Simulation summary

Calculations on Zr3Mn2Co6GeSb4 [#160] with r2SCAN meta-GGA yield a ρ of 8.17 g/cm³, an energy relative to the most stable decomposition products of 68 meV per atom, a cohesive energy of 4.59 eV/atom and an electronic density of states at the Fermi level N(E_F) of 0.33 per eV per atom.